tetragonal CaMgRh$_{2}$N$_{2}$ (P4/mmm, #123)
functional: HSEsol
remark: doubtful: the cell and its end members may not have kept one structure
energy of mixing ΔE$_{mix}$ (reference states: CaRhN and MgRhN, both in space group P4/mmm): 93.02 meV/atom